Task: estimate the hybrid DFT (HSE06) result for the (11-20) surface of LaInO3 in P63/mmc (7.6 Å film).
Answer: average nearest-neighbor distance 2.129 Å, film thickness (nucleus to nucleus) 5.693 Å and min. internuclear distance 2.017 Å

Q: What does DFT (r2SCAN) give for a (1 0 0)-oriented surface of Ca<sub>2</sub>Sc<sub>2</sub>Sb<sub>2</sub>P in I4/mmm, tetragonal (9.7 Å film)?
A: The average nearest-neighbor distance is 2.724 Å, the film thickness (nucleus to nucleus) is 8.205 Å and the min. internuclear distance is 2.434 Å.